Calculated properties

At the HSE06 hybrid DFT level, SrCdSbH (No. 156) shows a CBM effective mass of 0.24 m_e.